Calculated properties

formula	symmetry	case	method	remark	result
Zr2InMg	P4/mmm	on the lattice of Zr2InAl	SG4	-	density of states within about 0.2 eV of the Fermi energy 0.847 states/eV per atom; avg. Fermi velocity vF 3.268 10⁵ m/s
sodium silver gold fluoride Na₃Ag₂AuF₆	C2/m, #12	-	DFT (r2SCAN)	without LO-TO splitting	top zone-centre optical mode 516 cm-1
Sn₃SiGe₄	R3m, #160	-	DFT-PBEsol	-	volume per atom 26.8 Å³ per atom
cadmium mercury sulfide Cd₅HgS₆	P3m1, #156	-	hybrid DFT (HSE06)	-	calculated smallest valence-to-conduction band gap at the same k-point 1.636 eV
CuGaSiSe₄	I4̄, #82	-	DFT-PBEsol	-	lowest optical phonon frequency at Γ (imaginary shown as negative) 72.59 cm-1; average high-frequency dielectric constant 8.934; n_avg (long-wavelength limit, mean over directions) 2.989
ScRh2Cu	P4/mmm	-	hybrid DFT (HSE06)	-	lowest optical phonon frequency at Γ (imaginary shown as negative) 120.7 cm-1
Fe2NiB2	P2/m	-	DFT-PBEsol	-	net magnetic moment μ 0.58 μB/atom
Al₂In₂NAsSb₂	Fmm2, #42	-	MACE-MPA-0 (machine-learned potential)	doubtful: it relaxed to a cell whose proportions differ from the given one's by over 8%	heat of formation -0.18 eV per atom
gallium aluminum sulfide GaAlS₃	Cmc2₁, #36	-	r²SCAN+D3(BJ)	-	conduction-band effective mass 0.46 m_e
In3GaP2Sb2	R3m	-	DFT-PBEsol	-	K0 55 GPa
intermetallic Pd₅Ag₃	Cmmm, #65	-0.8% axial strain in the [010] direction	PBEsol+DMFT	-	largest paramagnetic-state d-shell local moment at long times 0.070 Bohr magnetons; largest instantaneous d-shell moment m_inst 0.642 Bohr magnetons; m*/m_band 1.105
lithium indium gallium telluride Li₂InGaTe₄	I4̄, #82	-	DFT-PBEsol	-	lowest optical phonon frequency at Γ (imaginary shown as negative) 40.49 cm-1; average high-frequency dielectric constant 7.461; n_avg (long-wavelength limit, mean over directions) 2.732
Ga₃SbNAs₃	Pmm2, #25	in the Ga₃AlNAs₃ lattice	HISS	-	calculated electronic band gap 0.00 eV
intermetallic ZnAl₃	C2/m, #12	-	BEEF-vdW	-	lowest optical phonon frequency at Γ (imaginary shown as negative) 89.47 cm-1
lanthanum gallium selenide LaGaSe₂	P2₁, #4	-	TASK	-	conduction-band effective mass 0.39 m_e
intermetallic Y₃ZnHgIn	I4/mmm, #139	-	LDA (VWN)	-	density of states within about 0.4 eV of the Fermi energy 0.821 states/eV per atom
Ba₂InO₃F	P4/nmm, #129	(001) biaxial strain, ε = -2%	DFT-PBEsol	-	lowest optical phonon frequency at Γ (imaginary shown as negative) 41.15 cm-1; average high-frequency dielectric constant 3.937; n_avg (long-wavelength limit, mean over directions) 1.984; ne − no -0.047
potassium rubidium thallium iodide K₂RbTlI₄	P2/m, #10	-	DFT (r2SCAN)	-	calculated smallest valence-to-conduction band gap at the same k-point 3.969 eV
intermetallic Mg₂Sc₂Rh₃	R3̄m, #166	-	HSE12	-	density of states within about 0.2 eV of the Fermi energy 0.303 states/eV per atom
K₂ScSbS₄	P2/m, #10	-	DFT (r2SCAN)	-	volume per atom 24.5 Å³ per atom
intermetallic MnNi₃Ga₂	P3̄m1, #164	(0001) biaxial strain, ε = -0.75%	AM05	-	net magnetic moment μ 0.65 μB/atom
Ga₂GeSe	I4̄2d, #122	-	DFT (r2SCAN)	-	calculated smallest valence-to-conduction band gap at the same k-point 0.838 eV
magnesium calcium fluoride MgCa₂F₆	P3̄1m, #162	-	DFT-PBEsol	-	calculated electronic band gap 6.78 eV
HfGeTe	P4/nmm, #129	-	AM05	-	lowest optical phonon frequency at Γ (imaginary shown as negative) 79.33 cm-1